{"formula": "a-InGaZnO4 at a low density of 4.75 g/cm³", "case": "Ga atom (bonded to 4 O; 3.50 Å from the defect) at interstitial H (charge -1; as H on metal; nearest metals Zn at 1.7 Å, In at 1.9 Å, In at 3.4 Å, Zn at 3.5 Å and Ga at 3.5 Å)", "xc": "HSE06 on r²SCAN geometries", "remark": "such values missed their lab check; a learned potential made the glass; usually not the lowest form at this charge; includes a lasting rearrangement of the glass", "quadrupole interaction constant C_Q of the ⁷¹Ga nucleus [MHz]": -15.1}